Calculated properties

Within PET-OMAD-S (machine-learned potential), tetragonal silicon diselenide (SiSe2) in No. 122 is found to have a VRH shear modulus G of 15.01 GPa, a Hill-averaged Young's modulus of 36.30 GPa, a C11 of 40.26 GPa, a C12 of -1.99 GPa, a C13 of 22.20 GPa and a C33 of 42.19 GPa.